Computed values

compound	space group	functional	c11 [GPa]	c12 [GPa]	c13 [GPa]	c33 [GPa]	c44 [GPa]
yttrium zirconium niobium oxide (YZr2NbO8)	I-4, no. 82	SevenNet-0+D3(BJ) (machine-learned potential)	286.9	96.72	89.47	262.5	23.92
NbSi5C6	P3m1, no. 156	PET-OMAD-S (machine-learned potential)	394.6	90.42	112.0	438.3	-63.40